Calculated properties

r2SCAN+rVV10 predicts that HoSeF [Pnma] has a shear modulus G of 31 GPa and a modulus of elasticity of 83 GPa.
r2SCAN+rVV10 gives BaMg5Sb4 [No. 119] a cell volume per atom of 29.8 Å³/atom.
r2SCAN+U+rVV10 gives MnZr6I12 [R-3] a highest magnetic moment on any atom of 0.27 μB, a magnetization of 0.00 T and an E(lowest non-FM order) − E(FM) of -20 meV per magnetic atom.
PBEsol+DMFT at 600 K with a fixed double counting gives KFe4Bi12 [No. 204] (double counting: fixed, kelvin: 600) a percentage of magnetic-ion-derived states at the poorer edge of the DMFT gap Eg, reported as 0 if Eg is zero or set by a wide band of 0.0 %.
r²SCAN predicts that CsFeOSe [No. 12] has a highest magnetic moment on any atom of 3.31 μB, a magnetization of 0.00 T and an E(lowest non-FM order) − E(FM) of -452 meV per magnetic atom.
GGA-PBE gives CoPd2H2 [No. 139] a cell volume per atom of 9.8 Å³/atom.
GGA-PBE predicts that CsFeZnP2 [No. 14] has a highest magnetic moment on any atom of 2.53 μB, a magnetization of 0.00 T and an E(lowest non-FM order) − E(FM) of -274 meV per magnetic atom.
r2SCAN+rVV10 predicts that Na3MnO4 [No. 31] has a cell volume per atom of 14.3 Å³/atom.